First-principles data

Crystal & Case & Theory & Remark & Result \\
\hline
amorphous SiO$_{2}$ surface bearing 4.1 Si-CH$_{3}$ groups per square nanometer & etch step (*O)2Si(CH3)2 + HF(g) + HF(g) → (*O)2SiF(CH3) + CH4(g) + HF(g) (HF replacing CH3, with a second HF as the proton's relay), central Si with r(Si–O) = 1.64, 1.65 Å and r(Si–C) = 1.84, 1.85 Å before reaction, scissile bond 1.85 Å, A$_{cell}$ = 1.45 nm² & r2SCAN+rVV10 & may include the release of crowding strain; one patch of a glass that a learned potential made; one site of one small amorphous model & computed gap of the thin slab with its surface states (after the step, with any gaseous product gone) 6.47 eV \\
NH$_{2}$/NH-terminated β-Si$_{3}$N$_{4}$(0001) (6.0 NH$_{2}$/nm², 6.0 NH/nm²) & etch step (*N)2HfF2 + HCl(g) → (*N)HfClF2 + *NH (HCl breaking the Hf-N back bond; once the site has reacted with 1 HF; Hf in place of the reacting Si atom; the site also has a dative bond to *NH; the site also has a dative bond to *NH2), 1.50 nm² surface cell & r2SCAN+rVV10 & - & computed gap of the thin slab with its surface states (before the step) 3.98 eV \\